First-principles data

| compound | functional | remark | log10 of the backward rate constant in s⁻¹ (300 °C, per site at unit coverages) |
|---|---|---|---|
| the reaction MoO2(NH)Cl2* → MoO2(NH)Cl* + Cl* on Mo/N-terminated β-Mo2N(001) | harmonic transition-state theory on r2SCAN+rVV10//rev-vdW-DF2 | the same calculation in rev-vdW-DF2 missed its lab check on barriers; the program warned about an electronic state | 1.2 |